ordered NaZnAs0.5P0.5 [P-4m2, No. 115] was studied in r²SCAN, where its hole effective mass (harmonic mean over directions) equals 0.149 m_0.
SiBiSe3 [R-3] was studied in r²SCAN+D3(BJ) (remark: doubtful: two programs disagree under rev-vdW-DF2), where its hole effective mass (harmonic mean over directions) equals 0.503 m_0.
Mn2Ge [P6_3/mmc, No. 194] (-1% uniaxial strain along [0001]) was studied in GGA-PBEsol, where its N(E) within ~0.2 eV of EF equals 0.954 states/eV per atom, its degree of spin polarisation around EF equals -17.41 %, its maximum local spin moment equals 2.117 μB, its energy relative to the unstrained structure equals 1.381 meV atom⁻¹ and its uniaxial tensile stress (negative in compression) equals -3.541 GPa.
Ba2BiBr [R-3m, No. 166] was studied in AM05 (remark: doubtful: it includes the strain energy of another functional's geometry), where its ΔEf equals -1.44 eV atom⁻¹.